We ran r2SCAN meta-GGA on yttrium protactinium selenide (Y2Pa2Se7) (Imm2) and found that its electron density-of-states effective mass is 2.2 m₀, its conduction-band effective DOS at 300 K is 8.2e+19 cm⁻³, its energy offset of the next same-spin conduction band is 0.00 eV, its m_h is 5.2 m₀, its hole DOS mass m_dh is 6.6 m₀ and its hole effective density of states (Nv) at 300 K is 4.2e+20 cm⁻³. When Na2Tl2B10O17 (C2/c) is calculated with r2SCAN meta-GGA, the electron density-of-states effective mass is 6.4 m₀, the conduction-band effective DOS at 300 K is 4.1e+20 cm⁻³, the energy difference between the first and second conduction bands is 0.00 eV, the m_h is 5.3 m₀, the hole DOS mass m_dh is 5.1 m₀ and the hole effective density of states (Nv) at 300 K is 2.9e+20 cm⁻³. We ran r2SCAN+rVV10 on Cs3Sr2SnBr9 (P-3m1) and found that its electron density-of-states effective mass is 0.74 m₀, its conduction-band effective DOS at 300 K is 1.6e+19 cm⁻³, its energy difference between the first and second conduction bands is 0.25 eV, its m_h is 5.3 m₀, its hole DOS mass m_dh is 7.6 m₀ and its hole effective density of states (Nv) at 300 K is 5.3e+20 cm⁻³. We ran r2SCAN+rVV10 on gadolinium diiodide (GdI2) (R3m) and found that its electron density-of-states effective mass is 21 m₀, its conduction-band effective DOS at 300 K is 2.5e+21 cm⁻³, its energy offset of the next same-spin conduction band is 0.01 eV, its energy separation to the opposite-spin conduction band minimum is 0.35 eV, its m_h is 0.61 m₀ and its hole DOS mass m_dh is 0.38 m₀.